* LiCa4B3N6 (No. 229): hybrid DFT (HSE06) theoretical E_gap 3.35 eV
* Bi3VO7 (No. 2): r2SCAN+rVV10 theoretical E_gap 2.71 eV